Simulation summary

Compound & Space group & System & Theory & Remark & Result \\
\hline
monoclinic HfO2 & - & H-Sc pair (H_i–Sc_Hf), charge 0, C1 symmetry, local vibrational mode: the 2nd highest of 3, a bend or wag of H across its bond to O & PBEsol at r²SCAN's lattice & - & harmonic wavenumber 988 cm-1 \\
H/Si(110) (H-capped everywhere but the reacting site) & - & band of the Si-H stretch of SiH3 bonded to Ge (one mode per cell) at the reacting site before the step SiH3* → SiH* + H2(g) (at two bonded surface atoms (Ge-SiH3 and Ge-H)), 1.3 nm² surface cell & r²SCAN+rVV10 & - & harmonic wavenumber 2245 cm-1; anharmonic wavenumber (Morse estimate) 2168 cm-1; harmonic wavenumber with D in place of H 1619 cm-1 \\
alpha-Al2O3 & R-3c & Si on Al's site next to interstitial H, charge -1, C3 symmetry, local vibrational mode: the 2nd highest of 2, a bend or wag of H across its bonds to Si and Al, 2-fold degenerate & HSE06 at r²SCAN's lattice & - & harmonic wavenumber 1299 cm-1 \\
β-Si3N4(0001) (NH2: 6.0 nm⁻², NH: 6.0 nm⁻²) & - & band of the Si-N stretch of NH2 bonded to Si (mixed with the motion of the slab's own bonds; one mode per cell) at the reacting site after the step N-H* + HfCp(NMe2)3 → N-Hf(C5H5)(NMe2)2* + HNMe2, 1.5 nm² surface cell & rev-vdW-DF2 & such values missed their lab check in r2SCAN+rVV10; the product may have lower forms & harmonic wavenumber 829 cm-1 \\